hybrid DFT (HSE06) run on 4H-SiC (space group P63mc), Al on Si's site next to Mg on Si's site, 4H polytype, charge -1, spin 1, on the hexagonal site of Si and the quasi-cubic site of Si, about Cs symmetry, nucleus: C with 2 Si at 1.82 to 1.83 Å, 1 Al at 1.96 Å and 1 Mg at 2.13 Å, with the most spin finished: ¹³C hyperfine tensor eigenvalue with the smallest absolute value = -3.57 MHz, ¹³C hyperfine tensor eigenvalue with the second-largest absolute value = -6.52 MHz, largest-magnitude principal value of the ¹³C hyperfine tensor = 73.8 MHz, core spin-polarisation contribution to the ¹³C Fermi contact term = -31.5 MHz
hybrid DFT (HSE06) run on diamond (carbon), B–N defect pair (B_{C}–N_{C}), charge -1, spin 1/2, about Cs symmetry, nucleus: C with 4 C at 1.48 to 1.55 Å, 1.48 Å from the atom with the most spin, mean of 2 alike finished: ¹³C hyperfine tensor eigenvalue with the smallest absolute value = -22.0 MHz, ¹³C hyperfine tensor eigenvalue with the second-largest absolute value = -24.1 MHz, largest-magnitude principal value of the ¹³C hyperfine tensor = -25.0 MHz, core spin-polarisation contribution to the ¹³C Fermi contact term = 3.20 MHz